| crystal | system | theory | remark | Si-F distance at the transition state (a bond that the reaction forms) [Å] | N-H distance at the transition state (a bond that the reaction forms) [Å] | fluorine–hydrogen separation in the transition state for the bond that breaks [Å] | silicon–nitrogen separation in the transition state for the bond that breaks [Å] |
|---|---|---|---|---|---|---|---|
| hydroxylated (101) face of α-cristobalite (SiO2) bearing 4.9 Q³ silanols per nm² | etch step (*NH)Si(CH3)3 + HF(g) → *NH2 + SiF(CH3)3(g) (HF breaking the last Si-N back bond), 1.63 nm² slab model | r2SCAN+rVV10 | the saddle covers only a later part of the step | 1.77 | 1.02 | 2.40 | 2.25 |